According to SevenNet-0 (machine-learned potential), MgTiIrZn (space group F-43m) has a min. optical phonon freq. at Γ (imag. as negative) of -48.10 cm-1.
According to hybrid DFT (HSE06), B2Al2NP3 (space group C2) has a calculated band gap of 0.87 eV.
According to hybrid DFT (HSE06), tetragonal WNi6Zn (space group P4/mmm, tetragonal) ((001) biaxial strain, ε = +1%) has a min. optical phonon freq. at Γ (imag. as negative) of 127.1 cm-1.
At the DFT (LDA) level, cubic Co2FeSi (space group Fm-3m, cubic) shows a V/N of 10.3 Å3/atom.
According to DFT (r2SCAN), triclinic Sr8Pt2PdAu (space group P-1, triclinic) has an enthalpy of formation of -0.58 eV per atom.
At the DFT (r2SCAN) level, Sc4SiGeS2 (space group I-4m2) shows a DOS within ~0.2 eV of EF of 0.169 states/eV per atom.
At the vdW-DF-cx level, orthorhombic OsOCl2 (space group Immm, orthorhombic) shows a V/N of 17.7 Å3/atom.
According to DFT-PBEsol, triclinic HfZr3O8 (space group P1, triclinic) (remark: doubtful) has a directionally averaged hole effective mass (harmonic mean) of 2.763 m_e.
At the DFT-PBEsol level, cubic CaIn2O4 (space group Fd-3m, cubic) ((001) biaxial strain, ε = -2.4%) shows a min. optical phonon freq. at Γ (imag. as negative) of 85.22 cm-1.
At the r2SCAN+D3(BJ) level, 1T-PdSe2 (at p = 2 GPa) shows a min. optical phonon freq. at Γ (imag. as negative) of 121.5 cm-1.
At the DFT-PBEsol level, hexagonal Hf2N2Se (space group P6_3/mmc, hexagonal) ((0001) biaxial strain, ε = +0.75%) shows a ΔE vs. the undeformed cell of 1.806 meV atom⁻¹ and a ⟨σ∥⟩ (tension positive) of 2.601 GPa.
According to DFT-PBEsol, monoclinic Nb10SnPb (space group C2/m, monoclinic) (uniaxial [100] strain of -2.25%) has a min. optical phonon freq. at Γ (imag. as negative) of 62.46 cm-1.
At the DFT (r2SCAN) level, ramsdellite TiO2 (space group Pnma) (+2.4% biaxial strain in the (100) plane) shows a ΔE vs. the undeformed cell of 9.567 meV atom⁻¹ and a ⟨σ∥⟩ (tension positive) of 5.416 GPa.
At the DFT (r2SCAN) level, MgCd4Te3S2 (space group Cm) (remark: doubtful) shows a static dielectric constant of 9.7.
According to DFT-PBEsol, monoclinic NiW3B4 (space group Cm, monoclinic) has an enthalpy of formation of -0.32 eV per atom.
According to DFT-PBEsol, Cd4S3Te (space group Cm) has a directionally averaged hole effective mass (harmonic mean) of 0.218 m_e, a VRH shear modulus G of 15.63 GPa, an E_Hill of 42.74 GPa, a Poisson's ratio (Voigt–Reuss–Hill average) of 0.367 and a polycrystalline longitudinal elastic wave velocity vl of 3.780 km s⁻¹.